HISS predicts that Ba1 Pb1 Sr1 (space group P4/nmm) (same cell size and shape as BaCaPb) has a bulk modulus K of 32 GPa.

DFT-PBEsol gives Co1 Ni4 Pd3 (space group I4/mmm) a bulk modulus K of 215 GPa.

PET-OMAD-S (machine-learned potential) gives Rb2ZnGeSe4 (space group P42/mcm) a bulk modulus K of 28 GPa.

r²SCAN+rVV10 predicts that TaNiTe5 (space group Cmcm) has a bulk modulus K of 37 GPa.